{"formula": "diamond cubic silicon", "sg": "#227", "case": "Y in an interstitial position (Yᵢ), +1 charge state, spin-1, near-C_3v symmetry", "xc": "PBEsol on HSE06 geometries", "remark": "the ground state is unsure", "summed spin population Σρ(Si) [electrons]": 1.77, "summed spin population Σρ(Y) [electrons]": 0.23}